AlMe2Cl adsorbed on GaN(0001), with NH2 on three in four of the top Ga atoms and NH3 on the rest (coverage 0.95 per nm², intact) was studied in RPBE-D3//r²SCAN+rVV10 (remark: not checked against measurements; the slab has an unscreened polarization field), where its E(adsorbate/surface) − E(surface) − ½E([AlMe2Cl]2) equals -0.66 eV.

Within RPBE-D3//r²SCAN+rVV10, AlMe3 adsorbed on bare Ge(111), with adatoms and rest atoms (2×2) (coverage 0.60 per nm², intact) (remark: the same calculation in r2SCAN+rVV10 missed its lab check; at best metastable, as a reacted form is lower in r2SCAN+rVV10) is found to have an adsorption energy with respect to half a free trimethylaluminum dimer of -0.35 eV.

atomic F on the Si-terminated tetragonal MoSi2(112) surface (1.2 F/nm², most stable site) was studied in BEEF-vdW on rescaled rev-vdW-DF2 geometries (remark: the same calculation in rev-vdW-DF2 missed its lab check on pure metals), where its adsorption energy (F taken from gaseous HF minus ½ H2, negative if exothermic) equals -1.75 eV.

Within r²SCAN+rVV10, AlMe3 adsorbed on bare α-Al2O3(1-102) (undissociated, 0.82 molecules/nm²) (remark: not checked against measurements) is found to have an adsorption energy with respect to half a free trimethylaluminum dimer of -2.09 eV.